Computed values

Formula, Symmetry, System, Functional, Remark, Result
WMoS3Se, P2/m, "2D form, 1 monolayer", TM, doubtful, ionization potential 5.47 eV
Hf2SnSb3, P-4m2, "neutral C interstitial defect (C_i), calculated in a cell of 24 atoms", r²SCAN, -, largest shift of a host atom 0.169 Å
La2Ni4Sb2CN, C2/m, -, HSE06, -, density of states within about 0.4 eV of the Fermi level 0.395 states/eV per atom; energy of mixing from LaNi2SbN and LaNi2SbC in the Cmcm structure -3.234 meV/atom
Ag2Cu5, R-3m, "(11-20) surface, 4.0 Å film", LDA, -, calculated band gap 0.00 eV
Ca2RuH6(111), Fm-3m, 8.2 Å slab, evGW0@r2SCAN, doubtful, calculated band gap 4.42 eV
NiGaSi2O6, R3, -, vdW-DF2, -, volume 10.1 Å³/atom
HfZrTa2Si2, I4mm, "(100) surface, 5.7 Å film", r2SCAN+SOC, -, work function 3.97 eV
Cu3Ge(0001), P6_3/mmc, 12.5 Å slab, PBEsol+D3(BJ), -, calculated band gap 0.00 eV
Ru5Rh(10-10), R32, 5.4 Å slab, r²SCAN, -, surface energy 3.45 J/m2
Ta6Mo2W3Co, Immm, -, PET-OMat-S (machine-learned potential), -, transverse speed of sound in a polycrystal 2.272 km/s; elastic Debye temperature 297.7 K
Ca2BiF, P21/c, "(001) surface, 13.8 Å film", HSE06, -, electron affinity 2.13 eV
Ba4Sr3MgSi4, Pm, -, r²SCAN, -, transverse speed of sound in a polycrystal 2.062 km/s; elastic Debye temperature 210.6 K